Computed values

Calculations on In<sub>5</sub>AuS<sub>8</sub> in F-43m, No. 216 with r²SCAN yield a volume of 22.9 Å³/atom.

With r2SCAN+rVV10, we obtain for Y<sub>8</sub>Te<sub>3</sub>Se<sub>3</sub>S in R-3m, No. 166 a plasma frequency of 2.22 eV, a rms Fermi velocity of 3.82 ×10⁵ m/s, a resistivity times mean free path of 42.7 ×10⁻¹⁶ Ω m², a lowest plasma frequency of 1.65 eV, a highest plasma frequency of 2.46 eV and a resistivity times mean free path along best axis of 35.5 ×10⁻¹⁶ Ω m².

With r²SCAN, we obtain for LaPtAu11 in C2/m a states at the Fermi level of 0.28 per eV per atom.

With r2SCAN+U, we obtain for CuMoSbO6 in P42nm a mean Bader basin volume (Cu) of 8.8 Å³, a mean Bader basin volume (Mo) of 9.4 Å³, a mean Bader basin volume (Sb) of 9.0 Å³ and a mean Bader basin volume (O) of 12.0 Å³.